1. HfHF* → HfF* + H* on Hf/N-terminated HfN(100): rev-vdW-DF2 TS Hf···H distance (bond cleavage) 3.37 Å, imaginary frequency of the transition state (magnitude, rigid slab) 326 cm^-1, net Bader charge of the adsorbate at the transition state -0.54 e, ZPE(TS) − ZPE(reactant state) -0.06 eV